First-principles data

Task: estimate the r2SCAN, against HSE06's band edges result for the point defect Sr_La in LaMo₂SbO₉ (C2/c).
Answer: donor ionization energy 3.33 eV, acceptor transition level relative to the valence band maximum 1.07 eV and depth of the defect's deepest level from the nearer band edge 1.07 eV